Computed values

* interfacial Ge dangling bond (Si₂Ge back-bonds) at SiO2 on unstrained Si0.75Ge0.25(001), 0.9 Å into the Si0.75Ge0.25 from interface 1, total charge +1, reaction: Ge-H + H on an anion → bare Ge + H2: HSE06 (remark: one path at one site in one model; the reactants have a lower arrangement; this method missed its lab check) E_initial w.r.t. isolated dangling bond (q = 0) + H2(g) + hole at the Si0.75Ge0.25 VB edge 0.30 eV